{"compound": "pristine Ru(0001)", "system": "band of the antisymmetric stretch of H bonded to Ru and Si (mixed with the symmetric stretch of H bonded to Ru and Si; 2 modes per cell) at the reacting site before the step SiH2Cl* → SiH2* + Cl* (earlier: SiH2Cl2 dissociates at its bond to Cl), lateral cell size 1.0 nm²", "method": "r²SCAN+rVV10", "remark": "such values missed their lab check in r2SCAN+rVV10; two H had left the Si atom beforehand, which the equation doesn't show", "intensity-weighted mean harmonic frequency [cm-1]": 524, "harmonic wavenumber ν̃ of the deuterated analogue (D instead of H) [cm-1]": 386}
{"compound": "hydroxylated monoclinic HfO2(001) surface (7.6 bridging OH/nm²)", "system": "surface O atom (bonded to H and 2 Hf, and to Zr of the adsorbate; level with the adsorbate-free surface's top heavy atom) beside the adsorbed product of the step O-H* + ZrCp(NMe2)3 → O-Zr(C5H5)(NMe2)2* + HNMe2, θ = 0.95 nm⁻²", "method": "PBEsol ΔSCF on r²SCAN+rVV10 geometries", "remark": "its lab check passed, but had no case like this; the product may have lower forms", "O 1s BE (vs. E_vac of the adsorbate-free surface, one-point calibration to experiment) [eV]": 537.22, "binding energy offset of the oxygen 1s photoemission peak from the substrate's own peak [eV]": 1.82}
{"compound": "α-cristobalite SiO2(101) with a single-silanol density of 4.9 nm⁻²", "system": "band of the Si-O stretch of OH bonded to Si (mixed with the motion of the slab's own bonds; 3 modes per cell) at the reacting site after the step O-HfCl3* + HCOOH → O-HfCl2(O2CH)* + HCl (earlier: HfCl4 binds at O-H and loses Cl as HCl), lateral cell size 1.6 nm²", "method": "r²SCAN+rVV10", "remark": "the product may have lower forms", "average interatomic distance in the bonds that stretch [Å]": 1.619, "Cartesian IFC between the bonded atoms in the bond direction [eV/Å²]": 28.0, "relative contribution of the named vibration to the band [%]": 73}
{"compound": "BiSbTe3", "space_group": "P2/m", "system": "C(Te) center, ordered alloy structure, 1a position with a local environment of 4 Sb and 2 Bi, site–neighbour distances averaging 3.21 Å", "method": "DD-RSH-CAM", "d_min(C–Sb), q = -2 [Å]": 2.22, "C displacement from the ideal lattice site, charge state -2 [Å]": 0.82}
{"compound": "Tm-substituted m-phase ZrO2 (P21/c) with a Tm cation fraction of 6.25% and a compensating O-vacancy fraction of 1.56%", "system": "unstressed, disorder represented by a single Zr30Tm2O63 quasirandom cell", "method": "LDA", "remark": "not checked against measurements", "orientationally averaged ε∞": 5.21}
{"compound": "cubic yttrium sesquioxide", "system": "N(O) center, total magnetic moment 2 μB for q = +3 and 1 μB for q = +2", "method": "DD-r²SCAN", "remark": "it has rearranged away from the named sites; one charge is never the lowest (negative U); such values missed their lab check", "reorganization energy in charge state +3, from the optimized geometry of charge state +2 [eV]": 1.40, "S (q = +3, from the q = +2 geometry)": 32, "effective vibrational energy ħΩ of the charge +3 state along the +3/+2 configuration coordinate [meV]": 40, "reorganization energy in charge state +2, from the optimized geometry of charge state +3 [eV]": 1.39, "S (q = +2, from the q = +3 geometry)": 33, "effective vibrational energy ħΩ of the charge +2 state along the +3/+2 configuration coordinate [meV]": 38}
{"compound": "Al8SbAs7", "space_group": "F-43m", "system": "Pd(Al) center, ordered-alloy host, Wyckoff position 16e, coordinated by 3 As and 1 Sb (mean bond length 2.49 Å)", "method": "DD-RSH-CAM", "remark": "a lower state may be missing", "emission FWHM at 300 K for hole capture in charge state -1 [eV]": 0.25}
{"compound": "hydroxylated wurtzite ZnO(10-10), with 3.0 terminal OH, 3.0 bridging OH and 3.0 H2O per nm²", "system": "reaction O-H* + InMe3 → O-InMe2* + CH4 (first ligand exchange), 1.34 nm² cell", "method": "r²SCAN+rVV10", "R(H-C) in the transition-state geometry, new bond [Å]": 1.39, "R(In-O) in the transition-state geometry, new bond [Å]": 2.19, "R(O-H) in the transition-state geometry, bond broken [Å]": 1.27, "R(In-C) in the transition-state geometry, bond broken [Å]": 2.40, "lower bound on the imaginary vibrational wavenumber of the transition state [cm-1]": 1111}
{"compound": "reaction TaH2(NH3)Cp2* → TaH2(NH2)Cp2* + H* on N-terminated ε-TaN(10-11)", "method": "harmonic transition-state theory on rev-vdW-DF2", "remark": "this method missed its lab check on barriers; the saddle is mainly another motion than the bond's breaking", "base-10 logarithm of the per-site reverse rate constant in s⁻¹ at 300 °C and unit coverages": -10.6}
{"compound": "hydroxylated α-Al2O3(0001) surface bearing 15.3 bridging OH per nm²", "system": "reaction O-H* + Mg(EtCp)2 → O-Mg(EtCp)* + EtCpH (first ligand exchange), periodic cell with a 1.37 nm² cross section", "method": "RPBE//r²SCAN+rVV10", "remark": "r2SCAN+rVV10 missed its lab check on barriers", "activation barrier, largest rise from a minimum to a saddle [eV]": 1.17, "relative energy of the TS (separated reactants = 0) [eV]": 1.56, "reverse barrier, largest rise from a minimum to a saddle [eV]": 1.59, "overall barrier for reaction and desorption, taken as the largest uphill energy difference from any earlier to any later state [eV]": 1.56}
{"compound": "rhodium monosilicide", "space_group": "Pnma", "system": "Ru diffusion via vacancies, replacing rhodium, paired with a rhodium vacancy, b the shortest and c the longest axis", "method": "RPBE on r²SCAN geometries", "remark": "not checked against measurements", "vacancy–solute binding energy, positive for attraction [eV]": 0.08}
{"compound": "titanium(IV) carbide", "space_group": "Fm-3m", "system": "Sb diffusion via vacancies, substituting for C, as a complex with a vacant C site", "method": "r2SCAN", "remark": "not checked against measurements", "vacancy–solute binding energy, positive for attraction [eV]": 0.18}